Simulation summary

DFT (PBEsol) run on tetragonal MgCdY6Sn4 (space group No. 123) finished: formation energy = -0.57 eV atom⁻¹
HSE06 hybrid DFT run on orthorhombic SrCo2O3 (space group No. 65) (remark: doubtful: it includes the strain energy of another functional's geometry) finished: formation energy = -1.74 eV atom⁻¹
PET-OMat-S (machine-learned potential) run on Ti5SnSi2 (space group I4/mcm) finished: formation energy = -0.62 eV atom⁻¹
r2SCAN meta-GGA run on tetragonal KBa2PtO6 (space group No. 123) finished: formation energy = -1.23 eV atom⁻¹
MACE-MPA-0 (machine-learned potential) run on cubic FeZn7 (space group No. 225) finished: formation energy = 0.01 eV atom⁻¹
vdW-DF3-opt2 run on tetragonal Na2InAlS4 (space group No. 82) finished: formation energy = -1.15 eV atom⁻¹
r2SCAN meta-GGA run on triclinic CaLa3Pt2Si2 (space group No. 2) finished: formation energy = -0.97 eV atom⁻¹
DFT (PBEsol) run on cubic Cs3LuF6 (space group No. 225) finished: formation energy = -3.28 eV atom⁻¹
r2SCAN meta-GGA run on tetragonal AmO2 (space group No. 136) finished: formation energy = -3.11 eV atom⁻¹; vs experiment: AmO2 (Fm-3m): formation enthalpy = -932.2 kJ/mol (298 K)
r2SCAN meta-GGA run on tetragonal Fe2Ru4InGa (space group No. 123) (remark: doubtful: it includes the strain energy of another functional's geometry) finished: formation energy = -0.07 eV atom⁻¹
DFT (PBEsol) run on tetragonal PtNi2CuGa4 (space group No. 99) finished: formation energy = -0.33 eV atom⁻¹
MACE-MPA-0 (machine-learned potential) run on monoclinic Tl2Te5 (space group No. 12) finished: formation energy = -0.17 eV atom⁻¹
SOGGA run on monoclinic CsScSe2 (space group No. 15) finished: formation energy = -1.42 eV atom⁻¹
DFT (PBEsol) run on Cs2Ba2PAs (space group P4mm) finished: formation energy = -0.73 eV atom⁻¹
RPA@r2SCAN run on cubic ScPtCuAl (space group No. 216) finished: formation energy = -0.82 eV atom⁻¹
MS-PBEl run on trigonal TaMoSi2C4 (space group No. 156) (remark: doubtful: it includes the strain energy of another functional's geometry) finished: formation energy = 0.17 eV atom⁻¹
r2SCAN meta-GGA run on monoclinic Ca2IrGaO6 (space group No. 12) finished: formation energy = -2.15 eV atom⁻¹
r2SCAN meta-GGA run on monoclinic Ca2PdIr3Ge2P2 (space group No. 5) finished: formation energy = -0.82 eV atom⁻¹
HSE06 hybrid DFT run on GaCuS2 (space group R-3m) finished: formation energy = -0.50 eV atom⁻¹
PET-MAD-S 1.6 (machine-learned potential) run on tetragonal ordered GaAs0.4P0.6 (space group No. 119) finished: formation energy = -0.48 eV atom⁻¹
AM05 run on BaIrF6 (space group R-3m) (remark: doubtful: it includes the strain energy of another functional's geometry) finished: formation energy = -2.38 eV atom⁻¹
DFT (PBEsol) run on K3MnCl5 (space group I4/mcm), spins ferromagnetic finished: formation energy = -1.69 eV atom⁻¹
r2SCAN+rVV10 run on tetragonal TiCoIrCu (space group No. 93) (remark: doubtful: it includes the strain energy of another functional's geometry) finished: formation energy = -0.30 eV atom⁻¹
DFT (PBEsol) run on tetragonal LaPd2Zn2 (space group No. 139) finished: formation energy = -0.60 eV atom⁻¹